Simulation summary

crystal, case, theory, remark, result
gaseous SiOCl(OH), name: chloro(hydroxo)oxosilicon, binary-encounter-Bethe (BEB) theory on Hartree-Fock orbitals with an ωB97M-V threshold, this method missed its lab check, maximum total electron-impact ionization cross section 8.51 Å²
gaseous SiCp, name: (cyclopentadienyl)silicon, binary-encounter-Bethe (BEB) theory on Hartree-Fock orbitals with an ωB97M-V threshold, this method missed its lab check, maximum total electron-impact ionization cross section 15.1 Å²
gaseous GeMe3(NMe2), name: (dimethylamino)trimethylgermane, binary-encounter-Bethe (BEB) theory on Hartree-Fock orbitals with an ωB97M-V threshold, this method missed its lab check, maximum total electron-impact ionization cross section 20.0 Å²
gaseous Ga(O2CH)2, name: bis(formato)gallium, binary-encounter-Bethe (BEB) theory on Hartree-Fock orbitals with an ωB97M-V threshold, this method missed its lab check, maximum total electron-impact ionization cross section 11.1 Å²
gaseous RhCp(C2H4)2, name: (cyclopentadienyl)bis(ethylene)rhodium, binary-encounter-Bethe (BEB) theory on G0W0 levels//ωB97X-D3(BJ), not checked against measurements, maximum total electron-impact ionization cross section 31.8 Å²; energy of the electron-impact ionisation cross-section maximum 70 eV
gaseous Sb(SiH3)2, name: bis(silyl)antimony, binary-encounter-Bethe (BEB) theory on G0W0 levels//ωB97X-D3(BJ), this method missed its lab check, maximum total electron-impact ionization cross section 15.1 Å²
gaseous AlMeBr, name: bromo(methyl)aluminium, binary-encounter-Bethe (BEB) theory on G0W0 levels//ωB97X-D3(BJ), this method missed its lab check, maximum total electron-impact ionization cross section 11.2 Å²
gaseous Se(OH)(OEt), name: ethoxo(hydroxo)selenium, binary-encounter-Bethe (BEB) theory on Hartree-Fock orbitals with an ωB97M-V threshold, this method missed its lab check, maximum total electron-impact ionization cross section 12.1 Å²
gaseous Si(GeH3)(NMe2)3, name: tris(dimethylamino)(germyl)silane, binary-encounter-Bethe (BEB) theory on Hartree-Fock orbitals with an ωB97M-V threshold, this method missed its lab check, maximum total electron-impact ionization cross section 30.1 Å²
gaseous HfMe(NMe2)2, name: bis(dimethylamido)(methyl)hafnium, binary-encounter-Bethe (BEB) theory on G0W0 levels//ωB97X-D3(BJ), not checked against measurements, maximum total electron-impact ionization cross section 26.9 Å²; energy of the electron-impact ionisation cross-section maximum 69 eV
gaseous BH2(NEt2), name: (diethylamino)borane, binary-encounter-Bethe (BEB) theory on G0W0 levels//ωB97X-D3(BJ), this method missed its lab check, maximum total electron-impact ionization cross section 16.5 Å²
gaseous YH2, name: yttrium dihydride, binary-encounter-Bethe (BEB) theory on G0W0 levels//ωB97X-D3(BJ), not checked against measurements, maximum total electron-impact ionization cross section 7.43 Å²; energy of the electron-impact ionisation cross-section maximum 48 eV
gaseous HfCp2Br2, name: dibromobis(cyclopentadienyl)hafnium, binary-encounter-Bethe (BEB) theory on G0W0 levels//ωB97X-D3(BJ), not checked against measurements, maximum total electron-impact ionization cross section 37.3 Å²; energy of the electron-impact ionisation cross-section maximum 67 eV
gaseous SrCp, name: (cyclopentadienyl)strontium, binary-encounter-Bethe (BEB) theory on G0W0 levels//ωB97X-D3(BJ), this method missed its lab check, maximum total electron-impact ionization cross section 17.5 Å²
gaseous Co(CO)2(NO)(py), name: dicarbonyl(nitrosyl)(pyridine)cobalt, binary-encounter-Bethe (BEB) theory on Hartree-Fock orbitals with an ωB97M-V threshold, not checked against measurements; its ionization threshold is unsure; spin-contaminated, maximum total electron-impact ionization cross section 21.3 Å²; energy of the electron-impact ionisation cross-section maximum 94 eV
gaseous BMe2(CH2Ph), name: (benzyl)dimethylborane, binary-encounter-Bethe (BEB) theory on G0W0 levels//ωB97X-D3(BJ), this method missed its lab check, maximum total electron-impact ionization cross section 25.7 Å²